Simulation summary

## pristine Mo(110) slab, band of the wag of H bonded to B and Mo (2 modes per cell) at the reacting site after the step BH3 → BH2* + H*, 1.1 nm² cell
r²SCAN+rVV10 results
remark: such values missed their lab check in r2SCAN+rVV10; the product may have lower forms
harmonic band position averaged over modes with intensities as weights: 433 cm-1
harmonic freq. (deuterated, H → D): 310 cm-1

## monoclinic hafnium oxide (P2_1/c, monoclinic), complex of a lanthanum substitutional on hafnium and the copper interstitial (La_{Hf}–Cu_{i}), net spin 1 μB at charge -1 and 0 μB at charge -2
r²SCAN + one-dimensional multiphonon theory with HSE06 coupling results
remark: one charge is never the lowest (negative U); such values missed their lab check badly, and real capture can be far faster
electron trapping cross-section at 300 K, direct multiphonon mechanism, trap charge -1 before capture: 1.2e-16 cm²

## α-cristobalite SiO2(101) surface with 2.4 OSi(CH3)3 and 2.4 OH groups per nm², F atom (in a molecule with no bond to the surface; bonded to Cl) of intact adsorbed ClF3, coverage 0.61 per nm²
r²SCAN ΔSCF on r²SCAN+rVV10 geometries results
remark: its lab check passed, but had no case like this; one of several forms of this termination; at best metastable, as a reacted form is lower; less sure, as electrons probably drifted into a level that the hole pulls down; a charge-transfer final state, so the main line may lie higher
F 1s binding energy (referenced to the vacuum level of the adsorbate-free surface, calibrated to one measured line): 692.03 eV

## InN (indium nitride), palladium interstitial (Pd_{i})
r²SCAN with HSE06 band edges results
remark: an unsure finite-size correction; a lower state may be missing; less sure for a partly filled d or f shell; this method missed its lab check
trap level E_t − E_v (2+/+): 0.45 eV
trap depth E_c − E_t (2+/+): 0.23 eV

## reaction Cu(P(CH3)3)(Cp)* → Cu(Cp)* + P(CH3)3* on Cu(111)
r²SCAN+rVV10//rev-vdW-DF2 results
remark: the same calculation in rev-vdW-DF2 missed its lab check
activation barrier relative to the adsorbed reactant: 0.43 eV
TS energy vs. gas-phase reactant: -1.73 eV

## 4H-SiC (P63mc), vanadium (V, which isn't a vacancy) on Si's site next to interstitial F, 4H polytype, charge 0, on the Si site with 4 C at 1.89 to 1.90 Å, atom: V with 1 F at 1.90 Å and 4 C at 1.94 to 1.99 Å, part of the defect
DFT-r2SCAN results
ground-state Bader charge of V: 1.69 e

## gas-phase ion-pair formation e⁻ + Hf(NH2)3(NMe2) → Hf(NH2)3⁺ + NMe2⁻ + e⁻
CCSD(T)//ωB97X-D3(BJ) results
remark: not checked against measurements
E_th (thermochemical, 0 K): 9.43 eV

## Zr(C2H5)I3 adsorbed on Al-terminated D023-ZrAl3(110)
r²SCAN+rVV10//rev-vdW-DF2 results
remark: the same calculation in rev-vdW-DF2 missed its lab check
ΔE_form (ref. Zr(s), CH4(g), HI(g), H2(g)): -5.43 eV